Simulation summary

When In2Ga3AlAs6 (space group P1, triclinic) (C2 site ordering, fraction of unlike pairs = 43%) is calculated with PET-OMat-S (machine-learned potential), the energy difference ΔE with respect to the C222 ordered configuration is -0.528 meV/atom.